Q: What does HSE06 give for monoclinic ordered In0.5Ga0.5AlO3 [No. 8] (remark: doubtful: it includes the strain energy of another functional's geometry)?
A: The energy of mixing from GaAlO3 and InAlO3 in the Cm structure is 58.96 meV/atom.